Computed values

Q: What does PBEsol ΔSCF on HSE06 geometries give for a Si atom (bonded to 1 H at 1.46 Å, 2 O at 1.62 to 1.65 Å and 1 N at 1.72 Å; bonded to the added H; 1.8 Å into the amorphous SiO2 from the interface at the Si face (0001) of 4H-SiC) at an O vacancy with added 2 H (charge 0; 1.3 Å into the amorphous SiO2 from the interface at the Si face (0001) of 4H-SiC) in a stack of nitrided SiO$_2$ on the (0001) and (000-1) faces of 4H-SiC (remark: atoms' shifts narrowly missed their lab check; one small model of the interface; the frozen core made Si's shifts 12% too large in test molecules; includes this model's interface dipole)?
A: The Si 2p BE shift (reference: mean peak position inside defect-free 4H-SiC) is 1.16 eV, the Si 2p core-level shift in the initial-state approximation, relative to the average for atoms inside the 4H-SiC in the absence of the defect is 0.18 eV and the core-hole screening component of the silicon 2p XPS shift from the mean peak position inside the 4H-SiC without the defect is 0.98 eV.

Q: What does PBEsol on r²SCAN geometries give for the recoil ejection of HfCl4 from the surface of bare a-HfO$_2$ modified by 2:1 Cl-for-O replacement (7.5/nm²) (kick along the outward normal to the group HfCl4 as a whole with ligands that it shared with its neighbours, which has 2 Hf-Cl and 1 Cl-Hf bonds to the surface and whose Hf lies 1.39 Å below the highest atom, 1.19 nm² cell at 0 K) (remark: not checked against measurements; a learned potential made the glass)?
A: The ΔE for removal of neutral HfCl$_4$ to infinity (all atoms frozen) is 3.77 eV.

Task: estimate the binary-encounter-Bethe (BEB) theory on G0W0 levels//ωB97X-D3(BJ) result for gaseous InF3(CO) (name: carbonyltrifluoroindium) (remark: not checked against measurements).
Answer: total ionisation cross section σ$_{ion}$ for 15 eV electrons 0.191 Å², total ionisation cross section σ$_{ion}$ for 20 eV electrons 1.67 Å², total ionisation cross section σ$_{ion}$ for 30 eV electrons 4.59 Å², total ionisation cross section σ$_{ion}$ for 50 eV electrons 8.03 Å², total ionisation cross section σ$_{ion}$ for 70 eV electrons 9.48 Å² and total ionisation cross section σ$_{ion}$ for 100 eV electrons 10.2 Å²

Task: estimate the r²SCAN ΔSCF on r²SCAN+rVV10 geometries result for a Zr atom (in C4H13N2OZr; bonded to O and 2 N, and to 2 O of the surface) of the adsorbed product of the step O-Zr(NMe2)3* + H2O → O-Zr(NMe2)2(OH)* + HNMe2 (earlier: Zr(NMe2)4 binds at O-H and loses NMe2 as HNMe2) on OH-terminated amorphous InGaZnO$_4$ (6.9 OH nm⁻²) (coverage 0.86 per nm²) (remark: not checked against measurements; one small patch, and a learned potential made the glass; the surface is metastable, as it has a lower form; the product may have lower forms; less sure for a transition metal in a compound).
Answer: Zr 3d5/2 BE shift from Zr bonded to 4 N in gaseous Zr(NMe2)4 0.69 eV, initial-state part of the Zr 3d5/2 shift (relative to Zr bonded to 4 N in gaseous Zr(NMe2)4) 1.24 eV and final-state (screening) part of the Zr 3d5/2 shift (relative to Zr bonded to 4 N in gaseous Zr(NMe2)4) -0.55 eV

Task: estimate the HSE06 result for the C–C complex (C$_\text{N}$–C$_\text{N}$) in cubic BN (in its lowest form at each charge) (remark: not checked against measurements).
Answer: lowest principal value of the force dipole tensor at defect charge q = 0 (positive when it dilates the crystal) -9.8 eV, median of the three elastic dipole tensor eigenvalues for the defect with charge 0 (positive when the crystal tends to expand) 15.0 eV and elastic dipole tensor, max. principal value (q = 0, > 0 for expansion) 21.0 eV

Q: What does r²SCAN with HSE06 band edges give for interstitial P in InAl3As4 in P-43m (an ordered alloy) (remark: a lower state may be missing; a further charge may be stable)?
A: The most positive thermodynamically stable charge state is 1 e and the lowest thermodynamically stable charge state is -1 e.

Q: What does r²SCAN+rVV10 give for an individual manganese atom adsorbed on the (111) surface of rhodium under an equibiaxial compressive strain of 1.5% (remark: not checked against measurements; the slab's magnetism may be an artefact)?
A: The surface migration energy by the hopping mechanism, easiest direction is 0.105 eV.

Task: estimate the LAK on r²SCAN geometries result for an O atom (bonded to 2 In and 1 Zn; to 3 In and 1 Zn without the defect; 2.62 Å from the defect) at an O vacancy holding one H (charge -1; as H on metal; the missing O was bonded to 3 In and 1 Zn; nearest metals Zn at 1.8 Å, In at 1.9 Å, Zn at 2.0 Å, In at 2.8 Å and In at 3.7 Å) in amorphous In-Zn mixed oxide with a molar In-to-Zn ratio of 1:3 (remark: such values missed their lab check; a learned potential made the glass; it may ionize in a larger cell; metals trap two of the electrons, and in HSE06 such forms are almost never as stable as charge +1; includes a lasting rearrangement of the glass).
Answer: oxygen-17 quadrupolar coupling C_Q 3.52 MHz

Task: estimate the r²SCAN+rVV10 result for Sr/W co-substituted Pca2₁ HfO$_2$ (Sr on 6.25% of cation sites, W on 6.25% of cation sites) (stress-free, one quasi-random Hf28Sr2W2O64 cell, uniform polarization reversal with the polar and spacer layers swapping roles) (remark: another path to the same state is lower).
Answer: saddle-point volume per cation site 35.35 Å3 and theoretical band gap E$_g$ (at the transition state) 3.2 eV

Q: What does HSE06 give for the Ti–C complex (Ti$_\text{Si}$–C$_\text{Si}$) in beta-Si$_3$N$_4$ (charge -3, spin 1/2, about C1 symmetry, nucleus: Si with 4 N at 1.65 to 1.75 Å, 3.08 Å from the atom with the most spin) (remark: the isotropic part lacks core polarization)?
A: The isotropic hyperfine constant a(²⁹Si) is -18.5 MHz and the ²⁹Si anisotropic HFCC A$_{aniso}$ (A∥ = A$_{iso}$ + 2A_aniso) is -1.16 MHz.

Task: estimate the r2SCAN result for near-interface oxygen vacancy in a-Hf$_{0.5}$Zr$_{0.5}$O$_2$/a-SiO$_2$ (5.4 Å into the amorphous SiO2 from interface 1, total charge 0, reaction: Si-Si + H2 → Si-H + H-Si) (remark: one path at one site in one model; the products have a lower arrangement; not checked against measurements).
Answer: relative energy of the final state (zero: separated neutral site and H$_2$ gas molecule) 1.51 eV

Task: estimate the r2SCAN result for Be on Ga's site next to F on O's site in beta-Ga2O3 in C2/m (charge 0, at a 4-fold site of Ga and a 3-fold site of O, Cs symmetry, atom: the defect's Be, with 3 O as neighbours).
Answer: on-site IFC along the stiffest principal axis (rest of the lattice fixed) 21.4 eV/Å², on-site force constant along the intermediate principal axis (all other atoms fixed) 17.8 eV/Å² and self-force constant along the softest principal axis with the rest of the lattice frozen 5.44 eV/Å²